Computed values

With MS1, we obtain for LuAu5 (space group F-43m) a density of states within about 0.2 eV of the Fermi energy of 0.459 states/eV per atom.
With SCAN+rVV10, we obtain for Eu2O2Se (space group P-3m1) ([11-20] axis strained uniaxially by -1%) a density of states within about 0.2 eV of the Fermi energy of 0.889 states/eV per atom, a spin polarisation in the vicinity of the Fermi level of 95.90 % and a largest single-site spin moment (m_max) of 6.125 Bohr magnetons.
With hybrid DFT (HSE06), we obtain for MgSrRh4 (space group F-43m) a density of states within about 0.2 eV of the Fermi energy of 0.697 states/eV per atom.
Calculations on Ba2LaZrO6 (space group C2/m) with optB88-vdW yield a density of states within about 0.2 eV of the Fermi energy of 1.079 states/eV per atom.
Calculations on Mg4ZrAg (space group P4/mmm) with TM yield a density of states within about 0.2 eV of the Fermi energy of 0.531 states/eV per atom.
Calculations on CuAsTe (space group P-3m1) with optB86b-vdW yield a density of states within about 0.2 eV of the Fermi energy of 0.340 states/eV per atom.
Calculations on Ta2ZrMoC4 (space group Pmmm) with DFT (LDA) yield a density of states within about 0.2 eV of the Fermi energy of 0.361 states/eV per atom.
With r²SCAN+SOC, we obtain for CsLiZnF6 (space group P312) ([11-20], [1-100] shear strain component = +1.5%) a density of states within about 0.2 eV of the Fermi energy of 1.106 states/eV per atom, a strain energy Es of 0.089 meV/atom and a shear stress component of 0.128 GPa.
With HSE12s+SOC, we obtain for Hf2CSe (space group P63/mmc) a density of states within about 0.2 eV of the Fermi energy of 0.158 states/eV per atom.
Calculations on Mg2AlGeP (space group P21/m) with DFT (LDA) yield a density of states within about 0.2 eV of the Fermi energy of 0.121 states/eV per atom.
With DFT (r2SCAN), we obtain for MgLaCo2P2 (space group P-3m1) a density of states within about 0.2 eV of the Fermi energy of 0.546 states/eV per atom, a shear modulus (VRH average) of 73.40 GPa, an E_VRH of 184.2 GPa, an elastic stiffness coefficient c11 of 226.9 GPa, an elastic stiffness coefficient c12 of 78.80 GPa and an elastic stiffness coefficient c13 of 72.58 GPa.
With DFT (r2SCAN), we obtain for Cr6N (space group P-31m) (cell parameters taken from Cr6O) a density of states within about 0.2 eV of the Fermi energy of 1.044 states/eV per atom.
Calculations on CoNiAl2 (space group P4/mmm) with DFT (LDA) yield a density of states within about 0.2 eV of the Fermi energy of 0.573 states/eV per atom and an avg. Fermi velocity vF of 3.662 10⁵ m/s.
Calculations on ordered Hf0.25Ti0.75Zn (space group I4/mmm) with vdW-DF-cx yield a density of states within about 0.2 eV of the Fermi energy of 1.025 states/eV per atom.
With hybrid DFT (HSE06), we obtain for NbTi3Sb2P2 (space group P3m1) ([0001] axis strained uniaxially by -1.5%) a density of states within about 0.2 eV of the Fermi energy of 0.307 states/eV per atom, a strain energy Es of 1.732 meV/atom and a stress along the uniaxial loading direction (positive for tension) of -2.260 GPa.
Calculations on L12 TiPt3 (space group Pm-3m) (+2% uniaxial strain along [111], other dimensions held) with optB86b-vdW yield a density of states within about 0.2 eV of the Fermi energy of 0.471 states/eV per atom, an avg. Fermi velocity vF of 2.383 10⁵ m/s, a strain energy Es of 7.795 meV/atom and a stress along the uniaxial loading direction (positive for tension) of 8.203 GPa.
With DFT-PBEsol, we obtain for CuGaSn (space group P4/nmm) a density of states within about 0.2 eV of the Fermi energy of 0.369 states/eV per atom, a Drude ħω_p (rms average over x, y and z) of 7.787 eV, an ωp (basal plane) of 8.149 eV, a bare c-axis plasma frequency ωp,c of 7.008 eV, an orientation-averaged ρλ product of 9.445 10⁻¹⁶ Ω m² and a (ρλ)_ab of 8.611 10⁻¹⁶ Ω m².
Calculations on SnGe4C (space group Imm2) (at 3 GPa) with SCAN yield a density of states within about 0.2 eV of the Fermi energy of 0.128 states/eV per atom.
With HISS, we obtain for LiRh2In (space group Fm-3m) a density of states within about 0.2 eV of the Fermi energy of 0.411 states/eV per atom and an avg. Fermi velocity vF of 8.779 10⁵ m/s.
With rMS-RPBEl, we obtain for Ca2Au (space group Cmce) ([100] axis strained uniaxially by -0.5%) a density of states within about 0.2 eV of the Fermi energy of 0.762 states/eV per atom.
Calculations on Zr2Ag3Ge (space group Pmm2) with LDA (VWN) yield a density of states within about 0.2 eV of the Fermi energy of 0.431 states/eV per atom.
Calculations on aluminum antimonide (space group P63/mmc) ((0001) biaxial strain, ε∥ = +2%, ε⊥ = 0) with DFT (r2SCAN) yield a density of states within about 0.2 eV of the Fermi energy of 0.345 states/eV per atom, an avg. Fermi velocity vF of 8.283 10⁵ m/s and a half-trace of the in-plane stress tensor (compression negative) of 2.517 GPa.
Calculations on W2Al (space group P63/mmc) with hybrid DFT (HSE06) yield a density of states within about 0.2 eV of the Fermi energy of 0.596 states/eV per atom.
With AM05, we obtain for RuPdP (space group F-43m) a density of states within about 0.2 eV of the Fermi energy of 0.402 states/eV per atom and an avg. Fermi velocity vF of 7.069 10⁵ m/s.